{"formula": "SrHN", "sg": "I4mm", "case": "(110) facet, 10.6 Å slab", "xc": "rMGGAC", "ionization potential (IP) [eV]": 2.30}
{"formula": "Sr2GeTe4", "sg": "Ama2", "case": "Sb substituting for Te (site 3 of 3), 1 in 16", "xc": "GGA-PBEsol", "ΔE_sub [eV]": 1.45}
{"formula": "RuPt₄Al₂", "sg": "I4mm", "xc": "rev-vdW-DF2", "DOS near E_F (about ±0.4 eV) [states/eV per atom]": 0.795}
{"formula": "CaVAs₂O₈", "sg": "C2/m", "case": "(100) facet, 8.0 Å slab", "xc": "HSEsol", "net magnetization [Bohr magnetons per atom]": 0.08}
{"formula": "Sn₂Si₅C", "sg": "Cm", "xc": "LDA", "theoretical VBM–CBM gap [eV]": 0.00}
{"formula": "FeRhCo₂", "sg": "I4̄m2", "case": "(100) facet, 3.6 Å slab", "xc": "r²SCAN", "work function [eV]": 4.44}
{"formula": "Ba7In3O2", "sg": "P2/m", "case": "La substituting for Ba (site 3 of 4), 1 in 14", "xc": "HSE06", "ΔE_sub [eV]": -0.46}
{"formula": "ordered InP₀.₂As₀.₆Sb₀.₂", "sg": "Imm2", "case": "(010) facet, 8.7 Å slab", "xc": "HSEsol", "ionization potential (IP) [eV]": 5.10}